Simulation summary

r²SCAN run on Pt5Zn2Sn (space group Pbam) finished: ΔEf = -0.49 eV atom⁻¹
r²SCAN run on PbPuO5 (space group C2/c) finished: ΔEf = -1.72 eV atom⁻¹
r²SCAN run on Ca2Ag4Zn3Al (space group P-4m2) finished: ΔEf = -0.21 eV atom⁻¹
r²SCAN run on CsHS2O6F2 (space group C2/c) finished: ΔEf = -1.70 eV atom⁻¹
r²SCAN run on Li2MgSi (space group P-43m) finished: ΔEf = -0.27 eV atom⁻¹
r²SCAN run on Ra2CmOsO6 (space group Fm-3m) finished: ΔEf = -2.60 eV atom⁻¹
r²SCAN run on ZrRhPtIn (space group I-4m2) finished: ΔEf = -0.87 eV atom⁻¹
r²SCAN run on LaNiRhSbP (space group P4/nmm) finished: ΔEf = -1.02 eV atom⁻¹
r2SCAN+rVV10 run on Sr2IrGa (space group R3m) finished: ΔEf = -0.47 eV atom⁻¹
r²SCAN run on magnesium selenate (space group Cmcm) finished: ΔEf = -1.57 eV atom⁻¹ [experiment: MgSeO4 (phase not stated): formation enthalpy -968.51 kJ/mol (298 K)]
r2SCAN+rVV10 run on La4P3 (space group R-3m) finished: ΔEf = -1.53 eV atom⁻¹
r²SCAN run on AgAu12In6 (space group P-1) finished: ΔEf = -0.14 eV atom⁻¹
r²SCAN run on VRuRhGa (space group F-43m) finished: ΔEf = -0.54 eV atom⁻¹
r²SCAN run on Y5GeS5 (space group C2/m) finished: ΔEf = -2.16 eV atom⁻¹
r2SCAN+U run on SrPaMo2O8 (space group I-4) finished: ΔEf = -2.75 eV atom⁻¹
r²SCAN run on Ta6RhAu (space group Pm-3) finished: ΔEf = -0.21 eV atom⁻¹
r2SCAN+U run on NbVO4 (space group C2/c) finished: ΔEf = -2.76 eV atom⁻¹
r2SCAN+rVV10 run on TbBr2Cl (space group C2/m) finished: ΔEf = -2.31 eV atom⁻¹
r2SCAN+U run on Li2CdNpF8 (space group I-4) finished: ΔEf = -3.35 eV atom⁻¹
r²SCAN run on Li8CdGa2 (space group R-3m) finished: ΔEf = -0.23 eV atom⁻¹
r²SCAN run on BaSr4Pd (space group C2/c) finished: ΔEf = -0.24 eV atom⁻¹
r2SCAN+rVV10 run on Cs2KAmBr6 (space group Fm-3m) finished: ΔEf = -1.96 eV atom⁻¹
r2SCAN+rVV10 run on K3GaSb2 (space group Ibam) finished: ΔEf = -0.53 eV atom⁻¹
r2SCAN+rVV10 run on MnTiTe3 (space group R-3) finished: ΔEf = -0.66 eV atom⁻¹